Simulation summary

| Formula | Symmetry | Theory | Remark | Result |
|---|---|---|---|---|
| hafnium monosilicide (HfSi) | Pnma | PBEsol + defect scattering theory | not checked against measurements; this defect holds the excess only above a site fraction of about 1e-12 at 400 °C; only the initial slope, as a whole at.% may add far less; spin-orbit coupling would change it | Δρ_0 per at.% excess Si, Si_Hf antisite-compensated, dilute limit 51.5 uOhm cm |
| Mo5Si3 | I4/mcm | PBEsol + defect scattering theory | not checked against measurements; this defect holds the excess only above a site fraction of about 1e-08 at 400 °C | Δρ_0 per at.% excess Si, Si_Mo(4b) antisite-compensated, dilute limit 24.6 uOhm cm |